At the r2SCAN+rVV10 level, SiMe4 adsorbed on chlorinated rutile TiO2(110), with 2.6 terminal Cl and 2.6 bridging Cl per nm² (not dissociated, surface concentration 0.87E14 cm-2) (remark: not checked against measurements; depends on the slab's thickness; at best metastable, as a reacted form is lower in r2SCAN+rVV10) shows an E_ads (negative for stable adsorption) of -0.64 eV.